Simulation summary

Calculations on AlTa3C4 in Cmmm, No. 65 with MACE-MPA-0 (machine-learned potential) yield a minimum optical phonon frequency ω_min at the Γ point (imaginary modes negative) of 83.94 cm⁻¹.
With DFT (PBEsol), we obtain for LiAgSe in P4/mmm, No. 123 a minimum optical phonon frequency ω_min at the Γ point (imaginary modes negative) of -66.70 cm⁻¹.
With MACE-MPA-0 (machine-learned potential), we obtain for Zr2CP in P4/mmm a minimum optical phonon frequency ω_min at the Γ point (imaginary modes negative) of -78.74 cm⁻¹.
With DFT (PBEsol), we obtain for ZrO2 in C2/m, No. 12 a minimum optical phonon frequency ω_min at the Γ point (imaginary modes negative) of 95.46 cm⁻¹, a relative permittivity ε_r (electronic contribution, averaged over directions) of 4.345 and a long-wavelength refractive index n_∞ averaged over polarisation directions of 2.084. In the lab, ZrO2 (phase not stated) shows an electronic permittivity of 4.8 (from refractive index squared) and a refractive index of 2.1 (at 633 nm).
With rigid-ion Morse (force field), we obtain for Sn3SiO8 in R-3, No. 148 a minimum optical phonon frequency ω_min at the Γ point (imaginary modes negative) of 110.2 cm⁻¹.
With SevenNet-0 (machine-learned potential), we obtain for BaGeZr2O6 in Pmm2 a minimum optical phonon frequency ω_min at the Γ point (imaginary modes negative) of -172.8 cm⁻¹.
With PET-OMat-S (machine-learned potential), we obtain for Mn2CoNi in Pmmm (remark: not the ground state) a minimum optical phonon frequency ω_min at the Γ point (imaginary modes negative) of 176.2 cm⁻¹.
Calculations on TaZr2HfSi4 in Pmm2, No. 25 with PET-OMat-S (machine-learned potential) yield a minimum optical phonon frequency ω_min at the Γ point (imaginary modes negative) of -53.05 cm⁻¹.
With DFT (r2SCAN), we obtain for NiSi2 in Fm-3m a minimum optical phonon frequency ω_min at the Γ point (imaginary modes negative) of 318.1 cm⁻¹.
With PET-OMat-S (machine-learned potential), we obtain for AgNaClBr in P3m1 a minimum optical phonon frequency ω_min at the Γ point (imaginary modes negative) of 23.25 cm⁻¹.
Calculations on beta-Si3N4 in P6_3/m, No. 176 with PET-MAD-S 1.6 (machine-learned potential) yield a minimum optical phonon frequency ω_min at the Γ point (imaginary modes negative) of 179.3 cm⁻¹.
Calculations on Li4Nb3Ti in Im-3m, No. 229 with DFT (PBE) yield a minimum optical phonon frequency ω_min at the Γ point (imaginary modes negative) of 73.31 cm⁻¹.
Calculations on In4Pd in C2/m, No. 12 with PET-OMat-S (machine-learned potential) yield a minimum optical phonon frequency ω_min at the Γ point (imaginary modes negative) of 13.49 cm⁻¹.
With DFT (PBE), we obtain for rhombohedral TiBaO3 in R3m, No. 160 (ε_biax = +3% in the (0001) plane) a minimum optical phonon frequency ω_min at the Γ point (imaginary modes negative) of 124.7 cm⁻¹, a relative permittivity ε_r (electronic contribution, averaged over directions) of 5.199, a long-wavelength refractive index n_∞ averaged over polarisation directions of 2.280 and an extraordinary minus ordinary refractive index of -0.207. In the lab, unstrained TiBaO3 (P4mm) shows an electronic permittivity of 5.8 (from n squared) and a refractive index of 2.365 (at 546 nm). In the lab, unstrained TiBaO3 (tetragonal, P4mm) shows a size of the birefringence of 0.072 (single crystal, at 546.1 nm).
Calculations on GeSi11 in Pmm2, No. 25 (uniaxial strain ∥ [010]: +3%) with DFT (PBEsol) yield a minimum optical phonon frequency ω_min at the Γ point (imaginary modes negative) of 92.10 cm⁻¹.
Calculations on S in P3_121, No. 152 with PBE+D3(BJ) yield a minimum optical phonon frequency ω_min at the Γ point (imaginary modes negative) of 144.6 cm⁻¹.
With DFT (PBE), we obtain for inverse perovskite SnSr3O (uniaxial [110] strain of -3%, laterally clamped) a minimum optical phonon frequency ω_min at the Γ point (imaginary modes negative) of 75.74 cm⁻¹.
Calculations on RuNi in P4/mmm with DFT (r2SCAN) yield a minimum optical phonon frequency ω_min at the Γ point (imaginary modes negative) of 183.7 cm⁻¹.
With PET-OMat-S (machine-learned potential), we obtain for Cr3ZrHfN5 in Imm2, No. 44 a minimum optical phonon frequency ω_min at the Γ point (imaginary modes negative) of -91.94 cm⁻¹.
Calculations on Fe5Co4Pt in P4/mmm with EAM (force field) (remark: doubtful: it relaxed to a cell whose proportions differ from the given one's by over 8%) yield a minimum optical phonon frequency ω_min at the Γ point (imaginary modes negative) of 75.30 cm⁻¹.
Calculations on TiLaO2S in P4/mmm, No. 123 with PET-OMat-S (machine-learned potential) yield a minimum optical phonon frequency ω_min at the Γ point (imaginary modes negative) of -150.7 cm⁻¹.
With DFT (PBE), we obtain for Al3PAs2 in I-4m2, No. 119 (uniaxial strain ∥ [100]: -0.75%) a minimum optical phonon frequency ω_min at the Γ point (imaginary modes negative) of 91.97 cm⁻¹, a relative permittivity ε_r (electronic contribution, averaged over directions) of 8.981 and a long-wavelength refractive index n_∞ averaged over polarisation directions of 2.997.
Calculations on cubic diamond (C) (+1% biaxial (111) strain at constant perpendicular cell length) with DFT (PBEsol) yield a minimum optical phonon frequency ω_min at the Γ point (imaginary modes negative) of 1272 cm⁻¹, a relative permittivity ε_r (electronic contribution, averaged over directions) of 5.907, a long-wavelength refractive index n_∞ averaged over polarisation directions of 2.430 and an extraordinary minus ordinary refractive index of -0.023. Experiment gives unstrained C (diamond, Fd-3m) an electronic permittivity of 5.7 (square of refractive index) and a refractive index of 2.42 (at 514.5 nm). Experiment gives unstrained C (graphite, P63/mmc) a size of the birefringence of 0.5 (single crystal).
With MACE-MPA-0 (machine-learned potential), we obtain for NbScO4 in P-4m2, No. 115 (with the lattice vectors of YNbO4) a minimum optical phonon frequency ω_min at the Γ point (imaginary modes negative) of -157.3 cm⁻¹.
Calculations on Al2Ga3P2Sb3 in R3m, No. 160 with PET-OMAD-S (machine-learned potential) yield a minimum optical phonon frequency ω_min at the Γ point (imaginary modes negative) of 33.35 cm⁻¹.
Calculations on Na4AsBr in I4/mmm (-1% biaxial strain in the (001) plane) with vdW-DF-C09 yield a minimum optical phonon frequency ω_min at the Γ point (imaginary modes negative) of 47.00 cm⁻¹.
Calculations on AlCdTi4C2 in P-6m2, No. 187 with MACE-MPA-0 (machine-learned potential) yield a minimum optical phonon frequency ω_min at the Γ point (imaginary modes negative) of 59.02 cm⁻¹.
With MACE-MPA-0 (machine-learned potential), we obtain for ReNaO4 in I4_1/amd, No. 141 a minimum optical phonon frequency ω_min at the Γ point (imaginary modes negative) of -51.84 cm⁻¹.
Calculations on FeMnMo2 in P4/mmm, No. 123 with MACE-MPA-0 (machine-learned potential) yield a minimum optical phonon frequency ω_min at the Γ point (imaginary modes negative) of 108.8 cm⁻¹.
Calculations on α-GeTe with DFT (PBEsol) yield a minimum optical phonon frequency ω_min at the Γ point (imaginary modes negative) of 79.63 cm⁻¹.
Calculations on rhombohedral Sb in R-3m, No. 166 (ε_biax = +1% in the (0001) plane) with SevenNet-0 (machine-learned potential) yield a minimum optical phonon frequency ω_min at the Γ point (imaginary modes negative) of 92.94 cm⁻¹.
With DFT (PBEsol), we obtain for Al4SbAs3 in P-43m, No. 215 (ε_biax = +1.5% in the (001) plane) a minimum optical phonon frequency ω_min at the Γ point (imaginary modes negative) of 81.41 cm⁻¹.